Computed values

Ba2AgO6I (Fm-3m, No. 225) by HSE → calculated bandgap energy 1.14 eV
SnWSe5 (Pmn21, No. 31), at 2.5 GPa by r2SCAN+rVV10 → calculated bandgap energy 0.00 eV